DFT results

formula & case & functional & remark & result \\
\hline
attack of H$_3$PO$_4$(aq) that breaks the Si–N bond of Si(NH$_2$)$_2$(OH)-NHSiH$_3$ (a cluster representing silicon nitride) & with 3 extra explicit water molecules and 1 M etchant, via an associative route & ωB97M-V/SMD//B3LYP-D4 & this method missed its lab check & electronic energy of the second transition state relative to the separated reactants (2 H transfers) -104.8 kJ/mol; electronic energy of the second intermediate relative to the separated reactants (adduct) -148.0 kJ/mol; electronic energy of the third transition state relative to the separated reactants (Si-O forms) -105.3 kJ/mol \\
aqueous cleavage of the Si-Ge bond of SiH2-Ge on an edge of a ten-atom cage cut from silicon and capped with H, as on a (100) face, with Si elsewhere (a cluster model of SiGe) by F⁻ & with 3 extra explicit water molecules and 1 M etchant, via an associative route & ωB97M-V/SMD//B3LYP-D4 & this method missed its lab check; no saddle was found, so a constrained structure stands in for it & electronic energy of the second transition state relative to the separated reactants (Si-Ge breaks) -0.9 kJ/mol \\